Calculated properties

According to CHGNet 0.3.0+D3(BJ) (machine-learned potential), MoW₃Se₈ (Imm2, No. 44) (+1% biaxial strain in the (001) plane) has an elastic strain energy of 1.276 meV per atom and an average in-plane stress (σ_xx + σ_yy)/2 (tensile > 0) of 1.003 GPa. According to PET-MAD-S 1.6+D3(BJ) (machine-learned potential), GeSc₂Se₂Te₂ (Imm2, No. 44) (-1% biaxial strain in the (001) plane) has an elastic strain energy of 2.406 meV per atom and an average in-plane stress (σ_xx + σ_yy)/2 (tensile > 0) of -1.509 GPa.